Calculated properties

## In-Ga-Zn oxide (amorphous, 4:1:1 metal atomic ratio), O atom (neighbours Zn at 1.97 Å (which has 4 O), In at 2.10 Å (6 O), In at 2.11 Å (6 O), In at 2.39 Å (6 O)), quenched configuration 7, free of defects, after an energy-lowering rearrangement, broadening width 1 eV, measured ZnO peak used as the energy calibration standard
LAK with a full core hole on r2SCAN geometries results
remark: not checked against measurements; a learned potential made the glass
X-ray absorption cross-section σ at O K-edge peak 1 of 2: 0.97 Mb
absolute height of the 2nd of 2 peaks in the oxygen K-edge absorption spectrum: 0.66 Mb

## In-Ga-Zn oxide (amorphous, 2:1:3 metal atomic ratio), O atom (of a hydroxyl; neighbours Ga at 2.00 Å (which has 5 O), Zn at 2.04 Å (4 O), In at 2.35 Å (6 O); H at 0.974 Å; 0.97 Å from the defect) at interstitial H (charge +1; as a hydroxyl; nearest metals Ga at 2.4 Å, In at 2.5 Å, Zn at 2.6 Å, Zn at 2.7 Å and In at 3.2 Å), 1 eV broadening applied, energy calibrant: measured ZnO peak
r2SCAN with a full core hole results
remark: not checked against measurements; a learned potential made the glass; includes a lasting rearrangement of the glass
X-ray absorption cross-section σ at O K-edge peak 1 of 3: 1.19 Mb
absolute height of the 2nd of 3 peaks in the oxygen K-edge absorption spectrum: 0.86 Mb
O K-edge XAS peak height (absolute cross section, 3rd of 3 peaks): 0.77 Mb

## amorphous In-Ga-O with In:Ga = 1:2, O atom (neighbours Ga at 1.84 Å (which has 4 O), Ga at 1.90 Å (4 O), Ga at 1.93 Å (4 O); 3.87 Å from the defect) at an O vacancy (charge +2; the missing O was bonded to 2 In and 1 Ga; nearest metals Ga at 2.2 Å, In at 2.5 Å, Ga at 2.5 Å, In at 2.9 Å and In at 3.5 Å), 1 eV broadening applied, energy calibrant: measured ZnO peak
LAK with a full core hole on r2SCAN geometries results
remark: not checked against measurements; a learned potential made the glass
X-ray absorption cross-section σ at O K-edge peak 1 of 2: 1.43 Mb
absolute height of the 2nd of 2 peaks in the oxygen K-edge absorption spectrum: 0.87 Mb

## amorphous Ga-Zn-O with Ga:Zn = 1:1, O atom (neighbours Ga at 1.87 Å (which has 4 O), Ga at 1.90 Å (5 O), Zn at 1.96 Å (4 O)), quenched structure 2, no defects, broadening of 1 eV, energy axis shifted so the ZnO peak matches experiment
r2SCAN with a full core hole results
remark: not checked against measurements; a learned potential made the glass
X-ray absorption cross-section σ at O K-edge peak 1 of 3: 1.09 Mb
absolute height of the 2nd of 3 peaks in the oxygen K-edge absorption spectrum: 0.94 Mb
O K-edge XAS peak height (absolute cross section, 3rd of 3 peaks): 0.56 Mb

## In-Ga-Zn oxide (amorphous, 2:3:1 metal atomic ratio), O atom (neighbours Zn at 1.96 Å (which has 4 O), In at 2.06 Å (5 O), In at 2.10 Å (5 O); 2.63 Å from the defect) at an O vacancy (charge 0; the missing O was bonded to 2 Ga and 1 Zn; nearest metals Ga at 1.5 Å, Zn at 1.8 Å, In at 2.5 Å, Ga at 3.0 Å and Zn at 3.2 Å), 1 eV broadening applied, energy calibrant: measured ZnO peak
r2SCAN with a full core hole results
remark: not checked against measurements; a learned potential made the glass
X-ray absorption cross-section σ at O K-edge peak 1 of 3: 0.87 Mb
absolute height of the 2nd of 3 peaks in the oxygen K-edge absorption spectrum: 0.71 Mb
O K-edge XAS peak height (absolute cross section, 3rd of 3 peaks): 0.66 Mb

## amorphous In-Zn-O with In:Zn = 1:2, O atom (neighbours Zn at 1.93 Å (which has 4 O), Zn at 2.05 Å (4 O), Zn at 2.05 Å (4 O), Zn at 2.10 Å (5 O)), quenched configuration 3, free of defects, after an energy-lowering rearrangement, broadening width 1 eV, measured ZnO peak used as the energy calibration standard
LAK with a full core hole on r2SCAN geometries results
remark: not checked against measurements; a learned potential made the glass
X-ray absorption cross-section σ at O K-edge peak 1 of 3: 0.92 Mb
absolute height of the 2nd of 3 peaks in the oxygen K-edge absorption spectrum: 0.47 Mb
O K-edge XAS peak height (absolute cross section, 3rd of 3 peaks): 0.55 Mb

## amorphous InGaZnO4 quenched at 270 K/ps, mean spectrum of 8 random O atoms, quenched structure 8, no defects, broadening of 1 eV, energy axis shifted so the ZnO peak matches experiment
r2SCAN with a full core hole results
remark: not checked against measurements; a learned potential made the glass
X-ray absorption cross-section σ at O K-edge peak 1 of 2: 0.96 Mb
absolute height of the 2nd of 2 peaks in the oxygen K-edge absorption spectrum: 0.78 Mb

## am-In2O3, O atom (neighbours In at 2.16 Å (which has 6 O), In at 2.17 Å (6 O), In at 2.29 Å (6 O), In at 2.32 Å (6 O), In at 2.53 Å (6 O)), quenched structure 5, no defects, broadening of 1 eV, energy axis shifted so the ZnO peak matches experiment
r2SCAN with a full core hole results
remark: not checked against measurements; a learned potential made the glass
X-ray absorption cross-section σ at O K-edge peak 1 of 2: 1.14 Mb
absolute height of the 2nd of 2 peaks in the oxygen K-edge absorption spectrum: 0.92 Mb

## amorphous In-Zn oxide (In:Zn = 5:1), mean spectrum of 8 random O atoms, defect-free, quenched sample 1, 1 eV broadening, energy scale calibrated to ZnO's measured peak
LAK with a full core hole on r2SCAN geometries results
remark: not checked against measurements; a learned potential made the glass
X-ray absorption cross-section σ at O K-edge peak 1 of 2: 0.99 Mb
absolute height of the 2nd of 2 peaks in the oxygen K-edge absorption spectrum: 0.70 Mb

## In-Ga-Zn oxide (amorphous, 3:2:1 metal atomic ratio), O atom (of a hydroxyl; neighbours Ga at 2.02 Å (which has 5 O), In at 2.17 Å (6 O), In at 2.21 Å (6 O); H at 0.994 Å; 0.99 Å from the defect) at interstitial H (charge +1; as a hydroxyl; nearest metals Ga at 2.4 Å, Ga at 2.6 Å, Ga at 2.6 Å, In at 2.6 Å and In at 2.9 Å), 1 eV broadening applied, energy calibrant: measured ZnO peak
LAK with a full core hole on r2SCAN geometries results
remark: not checked against measurements; a learned potential made the glass
X-ray absorption cross-section σ at O K-edge peak 1 of 4: 0.97 Mb
absolute height of the 2nd of 4 peaks in the oxygen K-edge absorption spectrum: 0.93 Mb
O K-edge XAS peak height (absolute cross section, 3rd of 4 peaks): 0.95 Mb
O K-edge NEXAFS peak height (absolute cross section, 4th of 4 peaks): 0.76 Mb

## In-Ga-Zn oxide (amorphous, 1:4:1 metal atomic ratio), O atom (neighbours Ga at 1.83 Å (which has 4 O), Ga at 1.88 Å (5 O), In at 2.14 Å (5 O)), quenched structure 2, no defects, broadening of 1 eV, energy axis shifted so the ZnO peak matches experiment
r2SCAN with a full core hole results
remark: not checked against measurements; a learned potential made the glass
X-ray absorption cross-section σ at O K-edge peak 1 of 5: 1.22 Mb
absolute height of the 2nd of 5 peaks in the oxygen K-edge absorption spectrum: 0.75 Mb
O K-edge XAS peak height (absolute cross section, 3rd of 5 peaks): 0.81 Mb
O K-edge NEXAFS peak height (absolute cross section, 4th of 5 peaks): 0.50 Mb
O K-edge NEXAFS peak height (absolute cross section, 5th of 5 peaks): 0.43 Mb

## amorphous Ga-Zn-O with Ga:Zn = 1:2, O atom (neighbours Ga at 1.84 Å (which has 4 O), Ga at 1.84 Å (4 O), Ga at 1.96 Å (5 O)), quenched structure 4, no defects, broadening of 1 eV, energy axis shifted so the ZnO peak matches experiment
r2SCAN with a full core hole results
remark: not checked against measurements; a learned potential made the glass
X-ray absorption cross-section σ at O K-edge peak 1 of 3: 1.21 Mb
absolute height of the 2nd of 3 peaks in the oxygen K-edge absorption spectrum: 0.72 Mb
O K-edge XAS peak height (absolute cross section, 3rd of 3 peaks): 0.65 Mb